First-principles data

- zinc-blende beryllium selenide: GFN1-xTB (tight binding) volume 17.0 Å3/atom
- monoclinic AlGa<sub>3</sub>In<sub>4</sub>N<sub>8</sub> (Pm), [001], [010] shear strain component = +4.5%: PET-OMat-S+D3(BJ) (machine-learned potential) E<sub>strained</sub> − E<sub>unstrained</sub> 5.489 meV per atom, τ 2.866 GPa
- GeSnO3 (Amm2): SevenNet-l3i5 (machine-learned potential) frequency of the lowest Γ-point optical mode (negative values denote imaginary frequencies) -225.5 cm^-1
- α-titanium (P6<sub>3</sub>/mmc), [0001], [1-100] shear strain component = +3.6%: PET-MAD-S 1.6 (machine-learned potential) frequency of the lowest Γ-point optical mode (negative values denote imaginary frequencies) 116.2 cm^-1
- monoclinic Al<sub>8</sub>C<sub>3</sub>Si<sub>3</sub> (Cm), (001)-plane biaxial strain: +2%: PBE DOS near E<sub>F</sub> (about ±0.4 eV) 0.189 states/eV per atom, mean biaxial stress (tension positive) 3.638 GPa
- rhombohedral CuNi (R-3m): SCAN net spin moment 0.33 μB per atom
- cubic TaBaO<sub>3</sub> (Pm-3m): r2SCAN incompressibility 196 GPa
- tetragonal MoTaN (P4/nmm): LDA (remark: doubtful: it includes the strain energy of another functional's geometry) formation enthalpy -1.06 eV atom⁻¹
- Fe2CoNi (R-3m): r2SCAN net spin moment 1.99 μB per atom
- cubic sodium thioantimonate: PBE (remark: doubtful) conduction-band effective mass 0.40 m_0
- monoclinic SnSiO<sub>4</sub> (P2<sub>1</sub>/c), (001)-plane biaxial strain: -1.2%: PET-OMAD-S (machine-learned potential) E<sub>strained</sub> − E<sub>unstrained</sub> 3.651 meV per atom, mean biaxial stress (tension positive) -5.027 GPa
- Li8PbO6 (R-3): PBE+U theoretical lowest direct band-gap energy E<sub>dir</sub> 2.098 eV
- MgZnAsF (P3m1): PBE+D3(BJ)-ATM theoretical E<sub>g</sub> 0.41 eV
- orthorhombic Zn<sub>3</sub>Mg<sub>2</sub>O<sub>5</sub> (Imm2), (010)-plane biaxial strain: -3%: SevenNet-0 (machine-learned potential) E<sub>strained</sub> − E<sub>unstrained</sub> 14.47 meV per atom, mean biaxial stress (tension positive) -6.192 GPa
- trigonal zinc diselenide (P-3m1): LDA volume 18.8 Å3/atom
- HfMoSe3Te (P3m1): optB88-vdW DOS near E<sub>F</sub> (about ±0.2 eV) 0.308 states/eV per atom
- NbMoO5 (Amm2): PBE net spin moment 0.09 μB per atom
- AuNiPdGe (P3m1): LAK theoretical E<sub>g</sub> 0.00 eV
- trigonal AlZrN (P31m): PBE formation enthalpy -0.67 eV atom⁻¹
- FeCdPBr, 2D sheet: LDA (remark: not the ground state; doubtful) E<sub>vac</sub> − E<sub>F</sub> 5.50 eV
- trigonal GaInSe<sub>2</sub> (P-3m1), (0001)-plane biaxial strain: -2.4%: PBE+D3(BJ) conduction-band effective mass 0.11 m_0
- rhombohedral Co<sub>3</sub>IrSi<sub>4</sub> (R3): PBEsol calculated density 8.830 g/cc, average nearest-neighbor distance 2.326 Å, length of lattice vector a 6.342 Å, lattice constant c 7.796 Å, mean bond length between the Ir site and its 13 nearest neighbours 2.598 Å
- TaNbN (Cm), +0.8% biaxial strain in the (001) plane: PBE DOS near E<sub>F</sub> (about ±0.2 eV) 0.390 states/eV per atom, E<sub>strained</sub> − E<sub>unstrained</sub> 2.268 meV per atom, mean biaxial stress (tension positive) 3.428 GPa
- rhombohedral SnMn<sub>7</sub>O<sub>12</sub> (R-3): PBE+U length of lattice vector a 10.68 Å, lattice constant c 6.526 Å